DFT results

| Formula | Space group | System | Functional | V/N [Å³/atom] |
|---|---|---|---|---|
| rubidium sodium thallium fluoride Rb2NaTlF6 | Fm-3m, No. 225 | - | r2SCAN+rVV10 | 17 |
| Pb2MnTeO6 | Fm-3m, No. 225 | - | r2SCAN+U | 13 |
| Mg6O6S | P2, No. 3 | - | r2SCAN+rVV10 | 11 |
| magnesium cadmium tungsten nitride Mg2CdWN4 | Pc, No. 7 | - | r2SCAN | 14 |
| palladium platinum selenide PdPtSe2 | Pmmm, No. 47 | - | r2SCAN | 22 |
| potassium magnesium tin oxide K2Mg3Sn3O10 | C2/m, No. 12 | no spin | r2SCAN | 15 |
| MgV2Mo | Fm-3m | - | r2SCAN | 16 |
| intermetallic Ca3Pt4In4 | I-43m, No. 217 | - | r2SCAN | 24 |